crystal	case	method	remark	result
gaseous SH(OiPr)⁻	doublet, anion of: hydrido(isopropoxo)sulfur	ωB97X-D3(BJ)	-	Hirshfeld atomic charge of S -0.44 e; q_Hirshfeld(terminal H on central S) 0.01 e; net Hirshfeld charge on the OiPr ligand -0.56 e; integrated spin density on the S atom (Hirshfeld partitioning) 0.55; spin population (Hirshfeld) of the terminal hydrogen attached to the central sulfur 0.01; integrated Hirshfeld spin density on the isopropoxy group 0.44
an O vacancy in amorphous In-Zn oxide (In:Zn = 2:1)	168-atom sample no. 6	HSE06 + transition-state theory with r²SCAN prefactors	a learned potential made the glass; not checked against measurements	base-10 logarithm of the defect diffusivity in cm²/s at 100 °C in the +2 charge state -13.6; base-10 logarithm of the defect diffusivity in cm²/s at 200 °C in the +2 charge state -11.1; base-10 logarithm of the defect diffusivity in cm²/s at 300 °C in the +2 charge state -9.4; base-10 logarithm of the defect diffusivity in cm²/s at 400 °C in the +2 charge state -8.3